crystal; symmetry; method; remark; result
Sn2N2S; Immm; revPBE; doubtful; DOS near EF (about ±0.2 eV) 0.034 states/eV per atom
Pb2CeWS6; P4/mmm; DFT (PBEsol); doubtful; "DOS near EF (about ±0.2 eV) 0.730 states/eV per atom; largest single-site spin moment (m_max) 0.382 Bohr magnetons"